First-principles data

Q: What does vdW-DF3-opt1 give for ordered Ag<sub>2</sub>Cu<sub>2</sub>TiSe<sub>0.5</sub>S<sub>3.5</sub> (space group C2) (near configuration)?
A: The calculated widest gap near the Fermi level is 1.216 eV and the calculated gap between filled and empty levels is 1.216 eV.